DFT results

PBEsol predicts that AlGa3C2O2 (space group Fmm2) (remark: doubtful) has a hole effective mass (harmonic mean over directions) of 0.607 m_e. PET-OMAD-S (machine-learned potential) gives Rh2TaZn (space group I4/mmm, No. 139) a Voigt–Reuss–Hill shear modulus of 89.11 GPa, a VRH-averaged elastic modulus E of 236.3 GPa, an elastic stiffness c11 of 301.6 GPa, an elastic stiffness c12 of 169.7 GPa, an elastic stiffness c13 of 198.0 GPa and an elastic stiffness c33 of 308.2 GPa.